Simulation summary

PET-MAD-S 1.6 (machine-learned potential) gives monoclinic Sn2In2Mg5 (C2/m) a B_0 of 44 GPa.
DFT-PBEsol gives the (110) surface of Pd4In3Al (P4/mmm) (11.1 Å film) a density of electronic states g(E) within roughly 0.2 eV on either side of the Fermi level of 0.390 states/eV per atom.
DFT (LDA) gives the (001) surface of Sc4CSn2 (I4/mmm) (22.2 Å film) (remark: doubtful: it includes the strain energy of another functional's geometry) a surface formation energy of 0.75 J m-2.
hybrid DFT (HSE06) gives the neutral Ag self-interstitial in tetragonal In8CuAg3 (P422) (calculated in a cell of 24 atoms) a density of electronic states g(E) within roughly 0.4 eV on either side of the Fermi level of 0.294 states/eV per atom.
hybrid DFT (HSE06) predicts that a (010) surface slab of AlTa3 (thickness t ≈ 10 Å (ordered-cell indices)) has a work function of 4.51 eV.
PET-OMat-S (machine-learned potential) predicts that a neutral missing Pd atom (site 1 of 5) in tetragonal Pd12Zr3Mg (P4/mmm) (32-atom supercell, referenced to the pure elements) has a ΔE_f of 1.67 eV.
hybrid DFT (HSE06) predicts that the (010) surface of Fr2Zn2Te3 (C2/m) (4.5 Å film) (remark: doubtful: the cells may differ in a second way, such as a distortion that only some of them made, so their differences needn't come from the stated change) has a computed electronic band gap of 2.76 eV.
hybrid DFT (HSE06) gives the (110) facet of tetragonal Zn2NbMg (P4/mmm) (6.2-Å-thick slab) a computed electronic band gap of 0.00 eV.
DFT (LDA) predicts that a neutral missing Rh atom in cubic Ga2RhLi (Fm-3m) (64-atom supercell, referenced to the pure elements) (remark: doubtful: it includes the strain energy of another functional's geometry) has a ΔE_f of 1.95 eV.
optB88-vdW predicts that 6R-TaS2 (R3m) has a density of electronic states g(E) within roughly 0.4 eV on either side of the Fermi level of 0.536 states/eV per atom.
hybrid DFT (HSE06) predicts that orthorhombic ordered In0.5Al0.5P0.5As0.5 (Pmm2) has an atomic volume of 24.2 Å³/atom.
DFT-PBEsol gives a Ga dopant on a Si site (next to 8 Fe and 2 Si) in tetragonal Fe5Si3 (I4/mcm) (1 out of 12) a lattice parameter a of 8.771 Å, a cell length c of 4.563 Å, an average nearest-neighbor distance at the 10-coordinate dopant site of 2.388 Å and a ΔV/V (per-atom volumes) of 0.916 %.
r2SCAN+SOC gives a Hf dopant on a Zr site in cubic Zr3YN4 (Pm-3m) (1 out of 12) a substitutional energy of 0.12 eV.
BEEF-vdW predicts that tetragonal CuAu8 (I4/mmm) has a density of electronic states g(E) within roughly 0.2 eV on either side of the Fermi level of 0.265 states/eV per atom.
vdW-DF2 predicts that neutral Ru on the Sc site in cubic RhRuNbSc (F-43m) (32-atom supercell, referenced to the pure elements) (remark: doubtful: it includes the strain energy of another functional's geometry) has a ΔE_f of 1.37 eV.
hybrid DFT (HSE06) gives the (110) facet of tetragonal PtCo2 (I4/mmm) (7.4-Å-thick slab) (remark: doubtful: it includes the strain energy of another functional's geometry) a surface formation energy of 1.67 J m-2.
DFT (LDA) gives a Mg dopant on a Ti site in D019 trititanium aluminide (1 out of 18) (remark: doubtful: it includes the strain energy of another functional's geometry) a substitutional energy of 0.92 eV.
DFT (r2SCAN) predicts that the (11-20) facet of trigonal WTaN2 (P3m1) (6.0-Å-thick slab) has a work function of 3.94 eV.
hybrid DFT (HSE06) predicts that the (100) facet of orthorhombic In3YMg2 (Cmmm) (9.0-Å-thick slab) has a density of electronic states g(E) within roughly 0.2 eV on either side of the Fermi level of 0.520 states/eV per atom.
DFT (r2SCAN) predicts that the (110) facet of tetragonal Mg4Sr (I4/m) (10.2-Å-thick slab) has a work function of 3.75 eV.
hybrid DFT (HSE06) predicts that the (10-10) facet of hexagonal Zn6TaTi2 (P6/mmm) (12.6-Å-thick slab) (remark: doubtful: it includes the strain energy of another functional's geometry) has a surface formation energy of 1.68 J m-2.
r2SCAN+rVV10 predicts that the (100) facet of tetragonal MnSr2O3F (P4/nmm) (5.7-Å-thick slab) (remark: not the ground state; doubtful: it includes the strain energy of another functional's geometry) has a surface formation energy of 1.14 J m-2.
DFT-PBEsol predicts that a (110) surface slab of Al2CoFe (~8 Å thick, outermost Co replaced by Ni) has a density of electronic states g(E) within roughly 0.2 eV on either side of the Fermi level of 0.841 states/eV per atom, a spin polarization around the Fermi energy of -37.31 % and a maximum atom-resolved spin moment of 1.936 μ_B.
DFT-PBEsol gives Pd substituting for Ni in TaNbNi (Fmmm) (1 in 12) a density of electronic states g(E) within roughly 0.4 eV on either side of the Fermi level of 0.977 states/eV per atom.